crystal, symmetry, system, functional, remark, result
gas-phase reaction Ni(thd)2 → Ni(thd) + thd, -, "thd: 2,2,6,6-tetramethyl-3,5-heptanedionato", ωB97M(2)//PBE0-D3(BJ), not checked against measurements; a ground state's spin is unsure, bond-breaking enthalpy at 298 K 396.9 kJ mol⁻¹
4H-SiC, P63mc, "Fe_C defect, 2a site, CN = 4 (Si), d_avg = 1.89 Å", HSE06, a charge may not be stable; a further charge may be stable; this method missed its lab check, lowest stable net charge -2 e
one Al atom replacing W in the W(110)/a-SiO2/W(110) structure with 1.8 added O per nm², -, "topmost electrode plane facing the oxide at interface 1, 2 O + 8 W ligands, N_s = 8.8×10¹³ cm⁻²", LAK, one site in one model; only its sign was checked against measurements, shift in electron barrier height (positive if the EWF increases) 0.06 eV
diffusion of the interstitial C in bulk C11b WSi2, -, -, PBEsol, not checked against measurements, migration barrier E_m 0.92 eV
the gas-phase dissociative electron attachment e⁻ + Sn(NMe2)4 → Sn(NMe2)3⁻ + NMe2, -, -, PBE0-D3(BJ)//ωB97X-D3(BJ), not checked against measurements, thermodynamic threshold energy at 0 K 0.05 eV
a-InGaZnO4, -, "Zn atom (bonded to 4 O and 1 H; to 4 O without the defect; 1.99 Å from the defect) at interstitial H (charge -1; as H on metal; nearest metals In at 1.8 Å, Zn at 2.0 Å, Ga at 2.9 Å, Ga at 3.0 Å and Ga at 3.2 Å)", r2SCAN, such values missed their lab check; a learned potential made the glass; usually not the lowest form at this charge; includes a lasting rearrangement of the glass, ⁶⁷Zn C_Q 22.0 MHz; electric field gradient asymmetry parameter 0.57
reaction SiBr3I* → SiBr2I* + Br* on Si-terminated ZrSi2(021) (axes c < a < b), -, -, RPBE//rev-vdW-DF2, not checked against measurements, "reaction energy relative to isolated adsorbed species, without coadsorbate interactions -1.06 eV"
gas-phase reaction SiF3(dmp) → SiF3 + dmp, -, dmp: 3-dimethylaminopropyl, ωB97M-V//PBE0-D3(BJ), not checked against measurements, "bond-breaking enthalpy at 298 K 441.3 kJ mol⁻¹; reaction Gibbs energy, Δ_rG, at T = 298 K and p = 1 bar 375 kJ mol⁻¹; reaction Gibbs energy, Δ_rG, at T = 500 K and p = 1 bar 330 kJ mol⁻¹; reaction Gibbs energy, Δ_rG, at T = 700 K and p = 1 bar 286 kJ mol⁻¹"